Simulation summary

formula  space group  functional  mean electron mass [m_e]
YBiIrO6  P-31c  DFT (r2SCAN)  2.30